| crystal | symmetry | method | result |
|---|---|---|---|
| intermetallic La4Pt3Zn | #25 | r2SCAN meta-GGA | nearest neighbours (Pt–Zn) 2.79 Å; nearest neighbours (La–Pt) 2.98 Å |
| GaBaAsF | #129 | r2SCAN meta-GGA | unscreened plasma energy of free electrons 4.49 eV; least unscreened plasma energy over polarisations 0.34 eV; lowest plasmon 8.10 eV; interband onset 1.08 eV; sunlight absorbed by an opaque piece 58 %; daylight through a 10 nm film 41 % |